Computed values

1. cubic Gd₂Bi₂O₇ [Fd3̄m]: HSE06 hybrid DFT theoretical bandgap energy 0.00 eV